Simulation summary

RPBE//rev-vdW-DF2 run on reaction TiCpCl3* → TiCpCl2* + Cl* on Si-terminated C49-TiSi2(021) (axes a < c < b) (remark: DFT didn't follow the whole path; the reactant is unbound in this method, so this means little) finished: activation barrier from the adsorbed reactant = 0.19 eV
r2SCAN+rVV10//rev-vdW-DF2 run on the reaction CO* → C* + O* on Co/Si-terminated CoSi(100) (remark: the same calculation in rev-vdW-DF2 missed its lab check; the energy of spin polarization is rev-vdW-DF2's; the slab's lower magnetic state isn't used) finished: activation barrier from the adsorbed reactant = 2.84 eV, energy of the transition state relative to the gas-phase reactant = 0.58 eV
RPBE//rev-vdW-DF2 run on elementary step CCHCCHC* + * → CCHC* + CHC* on Co(0001) (remark: the barrier may be too low, as DFT didn't follow the whole path) finished: activation barrier from the adsorbed reactant = 1.27 eV
r2SCAN+rVV10//rev-vdW-DF2 run on NHN* → N2* + H* on Rh(211) (remark: the same calculation in rev-vdW-DF2 missed its lab check; the barrier may be far too high, as the path may not begin at the reactant's lowest pose; the slab's lower magnetic state isn't used) finished: activation barrier from the adsorbed reactant = 0.97 eV
optB88-vdW//rev-vdW-DF2 run on the reaction Ru(tmm)(CO)3* → Ru(tmm)(CO)2* + CO* on Ru(0001) precovered with 5.0 O per nm², 1.59 nm² cell, tmm: trimethylenemethane (remark: the same calculation in rev-vdW-DF2 missed its lab check on clean surfaces' barriers) finished: activation barrier from the adsorbed reactant = 0.11 eV, energy of the transition state relative to the gas-phase reactant = -2.27 eV
rev-vdW-DF2 run on the reaction iPr-dad* → CH3CH(CH3)NCHCNCH(CH3)CH3* + H* on Si-terminated CoSi2(111), iPr-dad: 1,4-diisopropyl-1,4-diazabutadiene (remark: this method missed its lab check; the barrier may be too low, as DFT didn't follow the whole path) finished: activation barrier from the adsorbed reactant = 0.59 eV, energy of the transition state relative to the gas-phase reactant = -1.96 eV
RPBE//rev-vdW-DF2 run on the reaction Rh(acac)* → Rh* + acac* on Al/Rh-terminated RhAl(110), acac: acetylacetonate (remark: an earlier saddle may be higher) finished: activation barrier from the adsorbed reactant = 0.68 eV
rev-vdW-DF2 run on reaction AlCpI* → Al(Cp)* + I* on Al/Ir-terminated IrAl(110) (remark: this method missed its lab check; the saddle has no imaginary mode on a rigid slab; close to its periodic image, so may depend on the cell's size) finished: activation barrier from the adsorbed reactant = 0.62 eV
r2SCAN+rVV10//rev-vdW-DF2 run on AlH(CH3)Cl* → AlH(CH3)* + Cl* on Al/Co-terminated CoAl(110) (remark: the same calculation in rev-vdW-DF2 missed its lab check; the slab's lower magnetic state isn't used; the top lies below the separated reactants or products) finished: activation barrier from the adsorbed reactant = -0.01 eV, energy of the transition state relative to the gas-phase reactant = -3.05 eV
rev-vdW-DF2 run on the reaction TiCpNCl2* → TiCpNCl* + Cl* on N/Ti-terminated TiN(100) (remark: this method missed its lab check) finished: activation barrier from the adsorbed reactant = 0.53 eV
rev-vdW-DF2 run on CCCCC(a) → CCCC(a) + C(a), TaSi2(10-12), Si termination (remark: this method missed its lab check; the surface itself rearranges) finished: activation barrier from the adsorbed reactant = 1.27 eV
r2SCAN+rVV10//rev-vdW-DF2 run on elementary step hfac* → CF2C(O)CHC(CF3)O* + F* over Cu(111), hfac: hexafluoroacetylacetonate (remark: the same calculation in rev-vdW-DF2 missed its lab check) finished: activation barrier from the adsorbed reactant = 0.85 eV